When ZrMoSe3Te in P3m1 (+1% biaxial strain in the (0001) plane, other dimensions held) is calculated with r2SCAN+rVV10, the DOS within ~0.2 eV of E_F is 0.298 states/eV per atom, the E_strain is 1.553 meV atom⁻¹ and the mean in-plane stress (negative in compression) is 1.095 GPa.
We ran SevenNet-0 (machine-learned potential) on rhombohedral CuF6Mo in R-3 (remark: doubtful: it relaxed to a cell whose proportions differ from the given one's by over 8%) and found that its volume per atom is 15.1 Å³ per atom.
We ran PET-OMAD-S (machine-learned potential) on hexagonal CaKSb in P6_3/mmc and found that its ΔH_f is -0.77 eV/atom.
When InGa3P2Sb2 in P-4m2 is calculated with PET-MAD-S 1.6 (machine-learned potential), the bulk elastic modulus is 59 GPa.
When hexagonal AsIrSr in P6_3/mmc is calculated with DFT (LDA), the ΔH_f is -0.67 eV/atom.
When monoclinic Br5HfIRu in Cm is calculated with r2SCAN+D3(BJ) (remark: doubtful), the reciprocal of the direction-averaged inverse hole effective mass is 5.671 m0.
We ran PET-OMAD-S (machine-learned potential) on orthorhombic CHf3N3Ti in Pmm2 and found that its arithmetic mean of the Voigt and Reuss shear moduli is 163.8 GPa, its E_VRH is 401.5 GPa, its Poisson's ratio (Hill) is 0.225, its longitudinal wave speed c_L in a polycrystal is 6.229 km/s, its transverse sound velocity v_t of the polycrystalline aggregate is 3.709 km/s and its Debye temperature from elastic constants is 547.9 K.
When tetragonal Ga3InSc4Sr4 in I4mm is calculated with DFT-HSE06, the volume per atom is 29.9 Å³ per atom.